First-principles data

DFT (LDA) predicts that Zr2Ti4NbN7 (space group R-3m) has a density of states within about 0.4 eV of the Fermi level of 0.381 states/eV per atom.